DFT results

We ran ωB97M-V//ωB97X-D3(BJ) on gas-phase fragmentation of the MnI$_{3}$⁻ anion to MnI$_{2}$⁻ and atomic iodine (remark: not checked against measurements) and found that its dissociation energy at 0 K is 3.48 eV.
When structurally amorphous Ta$_{48}$Al$_{12}$C$_{40}$ (generated by melt quenching) is calculated with LDA on PBEsol geometries (remark: some light atoms bonded to each other; one sample is partly crystalline; a learned potential made the glass), the g(E$_{F}$) is 0.35 states/(eV atom).
We ran BEEF-vdW on rev-vdW-DF2 geometries on an ordered monolayer of the amine C6H7N (R-NH2 → RNH2*, R = phenyl) on bare Mo(110) (4.77 molecules per nm², 2 per cell) (remark: not checked against measurements) and found that its energy of reaction per attached molecule starting from the unfunctionalised substrate and the gas (negative if downhill) is -0.61 eV and its WF of the uncoated surface is 4.80 eV.
We ran RPBE//r2SCAN+rVV10 on the reaction iPrOH → C3H7O* + H* (by C-H scission; iPrOH = isopropanol) on clean Ru(0001) surface (1.01 nm² supercell) (remark: not checked against measurements) and found that its ΔE, separated reactants → adsorbed products, annealed surface is 0.17 eV.
We ran r2SCAN+rVV10 with HSE06 band edges on a silicon-for-arsenic substitution in monoclinic As$_{2}$Se$_{3}$ (4e Wyckoff site, 3 Se neighbours, mean distance 2.42 Å) (remark: this method missed its lab check) and found that its most positive stable charge is 1 e and its minimum stable charge state is -1 e.
When a fluorine-for-oxygen substitution in m-ZrO$_{2}$ (1×10²⁰ defects per cm³ on 3-coordinated O sites, each of charge +1, excluding phonon scattering by free carriers) is calculated with PBEsol (partly with r2SCAN force constants) + T-matrix and Boltzmann transport (remark: the same calculation in r2SCAN missed its lab check on dopants that give free carriers; the defect's scattering is probably a little low; the host's anharmonic force constants fit less well than usual), the avg. phonon-defect scattering rate (ΔIFC only, f = 1.5 THz) is 0.19 ns⁻¹, the avg. phonon-defect scattering rate (ΔIFC only, f = 2 THz) is 0.61 ns⁻¹, the avg. phonon-defect scattering rate (ΔIFC only, f = 3 THz) is 4.6 ns⁻¹, the avg. phonon-defect scattering rate (ΔIFC only, f = 4 THz) is 18 ns⁻¹, the avg. phonon-defect scattering rate (ΔIFC only, f = 6 THz) is 41 ns⁻¹ and the avg. phonon-defect scattering rate (ΔIFC only, f = 8 THz) is 40 ns⁻¹.
We ran rev-vdW-DF2//r2SCAN+rVV10 on the reaction O-H* + HfCp(OMe)3 → O-Hf(C5H5)(OMe)2* + MeOH (with further changes of bonds; HfCp(OMe)3 = (cyclopentadienyl)trimethoxohafnium) on TiN(111) with θ(O) = 1 at the next N sites and θ(H) = 1/3 on top of the O (0.93 nm² supercell) (remark: not checked against measurements; other bonds change too) and found that its energy of the separated products relative to the separated reactants is -1.22 eV and its by-product desorption energy is 0.16 eV.
We ran r2SCAN+rVV10 on the reaction O-H* + AsH3 → O-AsH2* + H2 on amorphous Si2N2O with 1.7 NH2, 3.4 OH and 3.4 NH per nm² (1.18 nm² cell) (remark: its edge-sharing tetrahedra may be unusually reactive; one patch of a glass that a learned potential made; the slab has a lower form) and found that its interatomic distance across the newly formed As–O bond in the relaxed product is 1.80 Å.